{"compound": "Ti2NiZn5", "space_group": "I4/mmm", "system": "(100) surface, 3.8 Å film", "method": "HSE06", "remark": "doubtful: it includes the strain energy of another functional's geometry", "γ_surf [J m-2]": 1.3}